First-principles data

## C4TaZr3 in R-3m, neutral zirconium vacancy (site 2 of 2), 32-atom cell, from the pure elements
DFT (PBEsol) results
remark: doubtful: it includes the strain energy of another functional's geometry
formation enthalpy: 9.32 eV